Calculated properties

the gas-phase ion-pair formation e⁻ + CoEt(CO)4 → Co(CO)4⁻ + C2H5⁺ + e⁻ was studied in r²SCAN-D4//ωB97X-D3(BJ) (remark: not checked against measurements; the double hybrid and the other functionals disagree), where its thermochemical reaction threshold ΔE(0 K) equals 6.79 eV.

Within r²SCAN, interstitial copper in cubic AlSb (aluminum antimonide) (F-43m, cubic) (defect charge of +1) is found to have a shortest Cu–Sb distance around Cu (×3) of 2.62 angstrom, a Cu–Sb stretching force constant for the 3 nearest Sb neighbors of 3.1 eV/Å², a shortest Cu–Al distance around Cu (×3) of 2.63 angstrom and a Cu–Al stretching force constant for the 3 nearest Al neighbors of 1.5 eV/Å².

An O atom (of a hydroxyl; neighbours Zn at 2.05 Å (which has 4 O), In at 2.18 Å (6 O), In at 2.22 Å (5 O); H at 1.020 Å; 1.02 Å from the defect) at interstitial H (charge +1; as a hydroxyl; nearest metals Zn at 2.2 Å, In at 2.5 Å, Zn at 2.5 Å, In at 2.5 Å and In at 2.6 Å) in amorphous In-Ga-Zn oxide (In:Ga:Zn = 5:1:6) was studied in HSE06 ΔSCF on r²SCAN geometries (remark: a learned potential made the glass; without the cell's charged background, about 0.2 eV higher per unit of positive charge), where its O 1s core-level shift (CLS) from the mean O binding energy in the pristine film equals 0.87 eV.

Within HSE, a native nitrogen interstitial complexed with a native nitrogen interstitial in wurtzite aluminum nitride (charge +1, spin 1/2, about C1 symmetry, nucleus: N with 2 N at 1.34 to 1.39 Å and 1 Al at 1.78 Å, part of the defect, 1.34 Å from the atom with the most spin) is found to have a ¹⁴N principal hyperfine coupling constant (smallest in magnitude) of 0.29 MHz, a ¹⁴N HFC principal value A_ii (second largest in magnitude) of 1.25 MHz, a principal ¹⁴N hyperfine coupling constant of largest magnitude of 60.1 MHz and a part of the ¹⁴N hyperfine constant a_iso due to core-electron spin polarization of -19.0 MHz.

diffusion of the B interstitial or interstitialcy along the Σ5 (310)[001] symmetric tilt grain boundary in diamond-cubic Si (with charge 0) was studied in HSE (remark: not checked against measurements; a filled level lies in the conduction band, so the defect's own charge may not be the cell's), where its lowest-direction migration energy relative to bulk equals 0.53 eV and its migration barrier in the easiest direction minus the bulk's, plus the segregation energy equals -0.60 eV.

Within HSE06 ΔSCF on r²SCAN+rVV10 geometries, a Ga atom (in C6H18ClGaSbSi2; bonded to Cl and Sb, and to 2 O of the surface) of the adsorbed product of the step O-GaCl2* + Sb(SiMe3)3 → O-GaCl(Sb(SiMe3)2)* + SiMe3Cl (earlier: GaCl3 monomer binds at O-H and loses Cl as HCl) on silanol-terminated SiO₂ (α-cristobalite, (101) face) with 4.9 single ≡Si–OH sites per nm² (adsorbed at a surface density of 0.61 × 10¹⁴ per cm²) (remark: its lab check passed, but had no case like this; its calibration, in a metal, may not carry over; the product may have lower forms; less sure, as electrons probably drifted into a level that the hole pulls down) is found to have a Ga 2p3/2 BE (vs. E_vac of the adsorbate-free surface, one-point calibration to experiment) of 1123.53 eV.

Within r²SCAN molecular dynamics, the recoil ejection of ZnCl from the surface of initially bare amorphous InGaZnO4, then modified (added HCl: 6.0 per nm²) (kick along the outward normal to the group ZnCl as a whole, which has 1 Zn-O and 2 Zn-Cl bonds to the surface and whose Zn lies 1.76 Å below the highest atom, 1.16 nm² cell at 0 K, one trajectory after a recoil of 4.814 eV) (remark: may be off, as the trajectory didn't conserve energy well; a learned potential made the glass) is found to have a polar ejection angle θ of ZnCl₂ at the moment of escape of 47 °, an in-plane translational energy of ZnCl₂ on leaving the surface of 0.30 eV, a rotational and vibrational kinetic energy of ZnCl₂ on leaving the surface of 1.03 eV, a slab kinetic energy as ZnCl₂ clears the surface of 0.89 eV and a maximum slab-atom displacement d_max as the ZnCl₂ clears the surface of 1.14 angstrom.

Within HSE, a magnesium atom occupying a boron lattice site in h-boron nitride (at the measured lattice, charge 0, spin 1/2, about C1 symmetry, nucleus: B with 3 N at 1.42 to 1.45 Å, 1.42 Å from the atom with the most spin) (remark: in a test radical the isotropic part was over 25% off the all-electron value) is found to have a smallest-magnitude ¹¹B A-tensor principal component of -6.06 MHz, a boron-11 HFC principal value (second largest in magnitude) of -17.6 MHz, a largest-magnitude principal value of the ¹¹B hyperfine tensor of -20.9 MHz and a core spin-polarisation contribution to the ¹¹B Fermi contact term of 0.74 MHz.

The reaction O-H* + Al2Cl6 → O-Al2Cl5* + HCl (first ligand exchange) on hydroxylated α-Al₂O₃(0001) (15.3 bridging OH nm⁻²) (calculated in a cell of 1.37 square nanometers) was studied in r²SCAN+rVV10 (remark: other bonds change too), where its ΔZPE (separated reactants → separated products) equals -0.12 eV.

the bond-breaking step CH₃CH₂OH* → CH₂CH₂OH* + hydrogen adatom on rhodium (111) with a preadsorbed PF₃ density of 3.0 nm⁻² (1.01 nm² of surface per periodic cell) was studied in harmonic transition-state theory on RPBE//rev-vdW-DF2 (remark: the reactant is unbound in this method, so this means little), where its log10 of the rate constant of the forward reaction in s⁻¹ at 200 °C equals 4.0, its log10 of the rate constant of the forward reaction in s⁻¹ at 300 °C equals 5.5 and its log10 of the rate constant of the forward reaction in s⁻¹ at 400 °C equals 6.5.

the reaction Sc(Me-amd)Cp2* → Sc(Me-amd)(Cp)* + (Cp)* on Al/Sc-terminated Al3Sc(111) precovered with 6.9 CH3 per nm² (2.03 nm² cell, Me-amd: N,N'-dimethylacetamidinate) was studied in harmonic transition-state theory on rev-vdW-DF2 (remark: this method missed its lab check on clean surfaces' barriers; only an estimate, as no saddle converged; may be too fast, as any rise to the separated fragments isn't counted), where its log10 of the rate constant of the forward reaction in s⁻¹ at 200 °C equals -8.0, its log10 of the rate constant of the forward reaction in s⁻¹ at 300 °C equals -4.6, its log10 of the rate constant of the forward reaction in s⁻¹ at 400 °C equals -2.1 and its base-10 logarithm of the reaction probability per incident gas molecule at 300 °C, if not blocked by the layer equals -18.0.

An O atom (neighbours Zn at 1.93 Å (which has 3 O), Zn at 1.94 Å (4 O), Zn at 2.01 Å (4 O), Zn at 2.13 Å (4 O); 1.95 Å from the defect) at an O vacancy (charge +2; the missing O was bonded to 4 Zn; nearest metals Zn at 2.1 Å, Zn at 2.4 Å, Zn at 2.5 Å, Zn at 3.1 Å and Zn at 3.2 Å) in amorphous In-Zn oxide (In:Zn = 1:5) was studied in LAK ΔSCF on r²SCAN geometries (remark: not checked against measurements; a learned potential made the glass; includes a lasting rearrangement of the glass; without the cell's charged background, about 0.2 eV higher per unit of positive charge), where its O 1s core-level shift (CLS) from the mean O binding energy in the pristine film equals 0.90 eV.

Within r²SCAN, an O atom (bonded to 1 In and 2 Ga; 2.67 Å from the defect) at an O vacancy (charge 0; the missing O was bonded to 3 Ga; nearest metals Ga at 1.4 Å, Ga at 1.6 Å, Ga at 2.3 Å, In at 3.2 Å and In at 3.7 Å) in amorphous ternary oxide containing indium and gallium in a mole ratio of 1 to 2 (remark: not checked against measurements; a learned potential made the glass; includes a lasting rearrangement of the glass; with the core hole its sign may differ) is found to have an initial-state O 1s core-level shift (CLS) from the mean O binding energy in the defect-free film of 0.06 eV and an initial-state ΔBE(O 1s) vs. the same atom without the defect of 0.03 eV.

the gas-phase protolysis Cu(P(CH3)3)(acac) + N2H4 → Cu(P(CH3)3)(NH2NH) + Hacac (Hacac: acetylacetone (enol), acac: acetylacetonate) was studied in collision-limit rate theory on PW6B95-D3(BJ)//ωB97X-D3(BJ) (remark: the same calculation in ωB97M-V missed its lab check on rates; no saddle was found, and the real rate may be far lower), where its upper-bound log₁₀[k_∞(100 °C)/(cm³ molec⁻¹ s⁻¹)] equals -24.7, its upper-bound log₁₀[k_∞(200 °C)/(cm³ molec⁻¹ s⁻¹)] equals -21.1, its upper-bound log₁₀[k_∞(300 °C)/(cm³ molec⁻¹ s⁻¹)] equals -18.8 and its upper-bound log₁₀[k_∞(400 °C)/(cm³ molec⁻¹ s⁻¹)] equals -17.2.

Within r²SCAN+rVV10//rev-vdW-DF2, Zr(C2H4)Cp2Cl adsorbed on Al-terminated D023-ZrAl3(110) (remark: the same calculation in rev-vdW-DF2 missed its lab check) is found to have a formation energy relative to Zr(s), CH₄(g), HCl(g) and H₂(g) of 9.92 eV.

An iron substitutional in diamond-cubic germanium (at the measured lattice, charge -2, spin 2, about D2d symmetry, nucleus: Fe with 4 Ge at 2.40 Å, part of the defect and with the most spin) was studied in HSE (remark: transition-metal guests' couplings missed their lab check; the orbital term is left out, and may be large), where its principal component of the ⁵⁷Fe hyperfine tensor (smallest in absolute value) equals -1.70 MHz, its principal value of A(⁵⁷Fe) with the middle absolute value equals -1.70 MHz, its ⁵⁷Fe hyperfine A-tensor principal value (largest in magnitude) equals -15.8 MHz and its core polarisation contribution to the ⁵⁷Fe Fermi contact coupling equals -27.4 MHz.